Computed values

formula, symmetry, functional, result
ThCuTlTe3, Cmcm, r2SCAN+rVV10, heat of formation -0.86 eV atom⁻¹
AlAu8Cu2, C2/m, DFT-r2SCAN, volume 16.2 Å3/atom
Gd3FeO6, Cmc21, r2SCAN+U, bulk modulus B 143 GPa
Pd2La7S2, Imm2, DFT-r2SCAN, calculated band gap 0.00 eV
Ni4Al, I4/m, DFT-r2SCAN, CIE L* 84; CIELAB red-green coordinate a* 0.00; b* value 2; CIELAB chroma C* 2
GaCu3Se4, I-42m, DFT-r2SCAN, average Bader charge of Cu 0.48 e; average Bader charge of Ga 1.04 e; average Bader charge of Se -0.62 e
Zr2Pd2Al, C2/c, DFT-r2SCAN, shortest Pd–Al bond length 2.56 Å; shortest Zr–Pd bond length 2.81 Å
In5Ga2Sn2, C2/m, DFT-r2SCAN, plasma frequency ωp 5.56 eV; root-mean-square Fermi velocity 9.30 ×10⁵ m/s; λ × ρ0 15.7 ×10⁻¹⁶ Ω m²; min. plasma freq. 4.92 eV; maximum Drude plasma frequency 6.13 eV; resistivity–mean free path product along the best axis 13.3 ×10⁻¹⁶ Ω m²